Calculated properties

When Mo(CO)6 adsorbed on a full inhibitor layer of butanal (bound by butanal → C4H7O* + ½ H2; 4.0 per nm²), less one molecule per cell, on clean W(110) surface (supercell area of 1.48 nm²) is calculated with r²SCAN+rVV10, the nearest-neighbour distance from the molecule's O to surface W is 2.26 Å, the height of the precursor Mo atom above the topmost heavy atom of the undisturbed layer is 0.6 Å and the net Bader charge on the adsorbed molecule is -0.16 e.